Compound, Space group, Case, Functional, Energy relative to the unstrained cell [meV/atom], "Uniaxial stress, positive in tension [GPa]"
ordered Ge0.625Si0.375, P3m1, +1.2% uniaxial strain along [1-100], GFN1-xTB (tight binding), 1.071, 1.225